Calculated properties

LDA run on orthorhombic tantalum pentoxide (010) surface in #59, 19.5 Å slab finished: EA = 4.96 eV [lab value: Ta2O5 (phase not stated): electron affinity = 3.3 eV]